Computed values

Task: estimate the r²SCAN result for amorphous Mg0.6Hf0.4O1.4 on 4H-SiC (remark: a learned potential made the glass).
Answer: insulator mass density ρ 6.130 g/cm3 and electronic contribution to the insulator's dielectric constant 3.437